Computed values

formula & space group & system & theory & remark & result \\
\hline
baddeleyite-type HfO$_2$ & - & carbon on the oxygen site adjacent to the hydrogen interstitial, oxygen site having 3 hafnium neighbours, mean distance 2.08 Å, excess of spin-up over spin-down worth 0 μB at charge +3 and 1 μB at charge +2, charge +3 relaxed to a metastable form & HISS & it has rearranged away from the named sites; one charge is never the lowest (negative U); the carrier changes its orbital on the way; one vibration describes it poorly; the host also self-traps holes; such barriers missed their lab check, and real ones can be far lower & classical barrier for hole capture at charge state +2 (configuration-coordinate diagram) 0.20 eV \\
α-quartz O$_2$Si & - & arsenic on the silicon site adjacent to the hydrogen interstitial, spin state with total moment 0 μB for defect charge 0 and 1 μB for defect charge -1 & HISS & it has rearranged away from the named sites; one charge is never the lowest (negative U); one vibration describes it poorly; such barriers missed their lab check, and real ones can be far lower & classical thermal barrier for electron capture from the 1D configuration-coordinate model, starting charge state 0 0.76 eV \\
wurtzite GaN & P63mc & Os on Ga's site, net spin 1 μB at charge +2 and 0 μB at charge +1 & HSE & from an extrapolated curve; such barriers missed their lab check, and real ones can be far lower & classical barrier for hole capture at charge state +1 (configuration-coordinate diagram) 0.14 eV \\
diamond cubic Si & - & antimony–vacancy pair, net magnetization 1 μB (q = 0), 0 μB (q = -1), metastable geometry for q = 0 & HSE & the spin is unsure; may be a broken-symmetry spin state; it has rearranged away from the named sites; a lower electronic state was found; a real capture probably passes through an excited state; one vibration describes it poorly; such barriers missed their lab check, and real ones can be far lower & classical thermal barrier for electron capture from the 1D configuration-coordinate model, starting charge state 0 0.11 eV \\
β-N$_4$Si$_3$ & P6$_3$/m & osmium on the silicon site, net magnetization 2 μB (q = -4), 1 μB (q = -5), metastable geometry for q = -5 & DD-r²SCAN & one charge is never the lowest (negative U); the spin is unsure; an unsure charge correction; such barriers missed their lab check, and real ones can be far lower & classical thermal barrier for electron capture from the 1D configuration-coordinate model, starting charge state -4 0.00 eV; Marcus barrier for electron capture in charge state -4 0.00 eV \\
sapphire (Al$_2$O$_3$) & - & calcium on the aluminum site, spin state with total moment 2 μB for defect charge +1 and 1 μB for defect charge 0 & HSE & the carrier changes its orbital on the way; from an extrapolated curve; such barriers missed their lab check, and real ones can be far lower & classical barrier for hole capture at charge state 0 (configuration-coordinate diagram) 0.07 eV; Marcus activation energy for hole capture by the defect in charge state 0 0.09 eV \\
InGaZnO4 & P2/m & interstitial Ga, with its cations ordered, net spin 0 μB at charge +3 and 1 μB at charge +2, in a metastable form at charge +3 & HSE & the same atoms are lower as another defect; one charge is never the lowest (negative U); from an extrapolated curve; such barriers missed their lab check, and real ones can be far lower & classical thermal barrier for electron capture from the 1D configuration-coordinate model, starting charge state +3 0.04 eV; Marcus barrier for electron capture in charge state +3 0.06 eV; Marcus activation energy for hole capture by the defect in charge state +2 0.84 eV \\
4H-CSi & P6$_3$mc & rhodium interstitial, spin state with total moment 1 μB for defect charge 0 and 0 μB for defect charge -1 & DD-r²SCAN & the carrier changes its orbital on the way; from an extrapolated curve; such barriers missed their lab check, and real ones can be far lower & classical barrier for hole capture at charge state -1 (configuration-coordinate diagram) 0.98 eV \\